Computed values

Dy2GeO5 (C2/c)
functional: r2SCAN
remark: 4f levels left out
formation energy relative to the convex hull: 2 meV per atom
mass density: 7.09 g/cm^3

Hf6MnSe2 (P-62m)
functional: r2SCAN
DOS at the Fermi level (SOC included): 0.53 per eV per atom

Sr2ThS4 (Pbam)
functional: r2SCAN+rVV10 shifted to the HSE06 gap
a-axis refractive index at 589 nm: 2.32
n (E ∥ b, λ = 589 nm): 2.32
refractive index along the c axis at 589 nm: 2.36

RbLiCu2(SO4)2(OH)·H2O (Cm)
functional: r2SCAN+U
volume per atom: 12 A^3/atom

Ba3TiNb4O15 (Pc)
functional: r2SCAN+SOC
valence-band spin splitting: 0.00 meV
spin-splitting energy ΔE (CB): 0.00 meV
conduction-band spin-splitting coefficient α: 0.05 eV Å

Ba2RhAgIn6 (P-3m1)
functional: r2SCAN
bare conduction-electron plasma energy Ep: 3.90 eV
minimum unscreened plasma energy over polarizations: 3.22 eV
lowest plasmon excitation energy: 10.47 eV
negative of the ratio of the real to the imaginary part of the permittivity at 633 nm: 0.16
total solar absorptance of an opaque surface: 40 %
light transmittance τv of a 10 nm layer: 31 %

Pd8CuAu3 (P1)
functional: r2SCAN
orbital-resolved DOS at EF for Pd 4d (eV⁻¹ per Pd atom): 1.34
orbital-resolved DOS at EF for Cu 3d (eV⁻¹ per Cu atom): 0.30
orbital-resolved DOS at EF for Au 5d (eV⁻¹ per Au atom): 0.31

ThSbTe (P4/nmm)
functional: r2SCAN+rVV10
wavelength of the dip in R(λ): 670 nm
reflectance at the dip: 29 %